Q: What does PBEsol give for PdTe2 (palladium ditelluride) in P-3m1 (at a pressure of 6 GPa)?
A: The lowest optical phonon at the zone centre (negative if imaginary) is 96.71 cm⁻¹.

Task: estimate the PBE result for geikielite (magnesium titanate) (under biaxial strain of -2% in the (0001) plane) (remark: doubtful).
Answer: hole mass (harmonic mean over directions) 1.742 m_e

Q: What does PET-OMat-S (machine-learned potential) give for 211 MAX phase AlCTi2 (at a pressure of 9 GPa)?
A: The volume is 13.2 Å³ per atom.

Q: What does PBE give for F2N2Sr2Ti in I4/mmm?
A: The volume is 15.3 Å³ per atom.

Task: estimate the GLLB-SC result for Ba2O6TiZr in P4/mmm (at a pressure of 2.5 GPa).
Answer: theoretical smallest direct gap 3.909 eV

Task: estimate the GFN1-xTB (tight binding) result for Si3Sn in P3m1.
Answer: volume 24.1 Å³ per atom

Task: estimate the PBEsol result for a nanosheet of Mo4S6SeTe (strained +1.5% along both in-plane axes).
Answer: energy relative to the unstrained cell 5.868 meV/atom and mean in-plane stress, positive in tension 2.239 N/m

Q: What does LDA give for NbSi4Zr3 in Pmmm?
A: The density of states within about 0.2 eV of the Fermi level is 0.532 states/eV per atom.

Q: What does PBE give for Pb5SSeTe3 in I4mm (+1.6% uniaxial strain along [001])?
A: The theoretical band gap is 0.56 eV.

Task: estimate the PBE result for TaNbP2 in Pmm2 (remark: doubtful).
Answer: density of states within about 0.2 eV of the Fermi level 0.098 states/eV per atom

Q: What does PBE give for Al2O2Te in I4/mmm?
A: The formation energy is -1.62 eV per atom.

Task: estimate the PBEsol result for chalcopyrite silver indium selenide (under biaxial strain of +1% in the (001) plane).
Answer: lattice constant a 6.122 Å, lattice constant c 11.70 Å, density 5.764 g/cm³, mean distance to the nearest neighbour 2.612 Å, shortest distance from Ag to its first shell of neighbours 2.614 Å and longest distance from Ag to its first shell of neighbours 2.614 Å
In the lab, unstrained AgInSe2 (chalcopyrite, I-42d) shows a = 6.102, c = 11.69 Å (298 K) and a density of 5.81 g/cm³ (X-ray).